Computed values

crystal  symmetry  theory  result  observed
Ca(N3)2  P-1  a fit to the RPA's screening (on r²SCAN's bands)  inverse range of the screening 1.24 Å⁻¹  -
ordered ScIn0.5Ga0.5  Fm-3m  r²SCAN  net magnetic moment 0.00 μB/atom  -
Lu2O2(CN2)  P-3m1  r²SCAN  net magnetic moment 0.00 μB/atom  -
Na3MoRh2As3  Cmme  the learned potential PET-MAD, at its own relaxed structure and not DFT's  volume, as a learned potential alone relaxes it 19.58 Å³ per atom; formation energy, as a learned potential alone relaxes it -0.530 eV per atom; energy above rivals, as a learned potential alone relaxes it 14 meV per atom  -
NaOH  C2/c  PBE  formation energy -1.30 eV/atom  NaOH (rhombic, Cmcm): formation enthalpy -1.47 eV/atom (298 K)
LiMg2Rh  P6_3/mmc  r²SCAN  density 3.81 g/cm³; energy above competing phases 140 meV/atom; cohesive energy 2.83 eV/atom; states at Fermi level 0.27 per eV per atom  -
Cs2NaPdCl6  P4/mmm  r²SCAN+rVV10  formation energy -1.71 eV/atom  -
K2NaCuCl6  Fm-3m  r²SCAN+rVV10  volume 24.5 Å³/atom  -